Calculated properties

compound & space group & system & method & remark & energy relative to the I-42m ordering [meV atom⁻¹] \\
\hline
Cu3SbTe4 & Pmm2 & Amm2 order & HSE06 hybrid DFT & doubtful: it includes the strain energy of another functional's geometry & 76.89 \\